DFT results

Calculations on a two-atom system of uncharged Mn and Ga in free space (lowest state found, E(AB) − E(A) − E(B)) with scalar-relativistic CCSD(T) (remark: not checked against measurements) yield an interaction energy at a separation of 1.3 Å of 26.03 eV, an interaction energy at a separation of 1.4 Å of 16.89 eV, an interaction energy at a separation of 1.5 Å of 11.03 eV, an interaction energy at a separation of 1.6 Å of 7.216 eV, an interaction energy at a separation of 1.8 Å of 3.098 eV and an interaction energy at a separation of 2 Å of 1.417 eV.

With scalar-relativistic MP2, we obtain for a two-atom system of uncharged As and Kr in free space (lowest state found, E(AB) − E(A) − E(B)) (remark: not checked against measurements) an interaction energy at a separation of 1.2 Å of 68.03 eV, an interaction energy at a separation of 1.3 Å of 46.32 eV, an interaction energy at a separation of 1.4 Å of 31.62 eV, an interaction energy at a separation of 1.5 Å of 21.70 eV, an interaction energy at a separation of 1.6 Å of 15.01 eV and an interaction energy at a separation of 1.8 Å of 7.511 eV.